First-principles data

With PBEsol, we obtain for MoWTaHf (#35) an atomic volume of 17.1 Å^3/atom.